DFT results

Al (space group Fm-3m), Cu-H pair (Cu on Al's site and interstitial H), 108-site supercell
functional: PBEsol on rescaled r²SCAN geometries
remark: not checked against measurements; takes r2SCAN's k-mesh correction, which is too large for this functional; only an order of magnitude, with no vibrational entropy
log10 of the equilibrium pairing constant (the pairs' concentration over the product of the lone atoms', all per host atom, in dilute solution at 100 °C): 1.9
log10 of the equilibrium pairing constant (the pairs' concentration over the product of the lone atoms', all per host atom, in dilute solution at 400 °C): 1.7

Cu (space group Fm-3m), Si-N pair (Si on Cu's site and interstitial N), 108-site supercell
functional: PBEsol on rescaled r²SCAN geometries
remark: not checked against measurements; only an order of magnitude, with no vibrational entropy
log10 of the equilibrium pairing constant (the pairs' concentration over the product of the lone atoms', all per host atom, in dilute solution at 100 °C): 6.1
log10 of the equilibrium pairing constant (the pairs' concentration over the product of the lone atoms', all per host atom, in dilute solution at 400 °C): 3.7